DFT results

Task: estimate the r2SCAN result for Sr<sub>7</sub>Al<sub>4</sub>Si<sub>9</sub> (Fmm2, No. 42).
Answer: elastic constant (C11) 91.3 GPa, elastic constant (C12) 24.1 GPa, elastic constant (C13) 21.1 GPa, elastic constant (C22) 107 GPa, elastic constant (C23) 29.5 GPa and elastic constant (C33) 110 GPa

Q: What does r2SCAN give for BaSrNi4Sn2 (P-6m2)?
A: The nearest neighbours (Ni–Sn) is 2.54 Å, the nearest neighbours (Sr–Ni) is 2.95 Å and the nearest neighbours (Ba–Ni) is 3.11 Å.

Task: estimate the r2SCAN result for BaAgGa<sub>2</sub>Sn (Imm2, No. 44).
Answer: states at the Fermi level 0.39 per eV per atom

Q: What does r2SCAN give for ScMgZr<sub>2</sub>N (P4/mmm, No. 123)?
A: The mean Bader basin volume (Sc) is 13.4 Å³, the mean Bader basin volume (Mg) is 7.4 Å³, the mean Bader basin volume (Zr) is 28.3 Å³ and the mean Bader basin volume (N) is 14.1 Å³.

Task: estimate the r2SCAN result for Ba<sub>2</sub>Ga<sub>3</sub>Al<sub>4</sub>Sn (P-4m2, No. 115).
Answer: permittivity at 633 nm (ε1) 2.9 and permittivity at 633 nm (ε2) 30

Q: What does r2SCAN give for B-niobium pentoxide?
A: The mean Bader basin volume (Nb) is 9.2 Å³ and the mean Bader basin volume (O) is 13.2 Å³.

Q: What does r2SCAN give for Ti<sub>3</sub>Ir<sub>2</sub>Ge<sub>3</sub> (P-62m, No. 189)?
A: The sizes of spin moments (with spin-orbit coupling, Ti) is 0.30 μB and the net spin moment (with spin-orbit coupling) is 0.39 μB per formula unit.

Task: estimate the r²SCAN+rVV10 result for K2CaGeCl6 (R3).
Answer: mean electron effective mass 1.20 m_e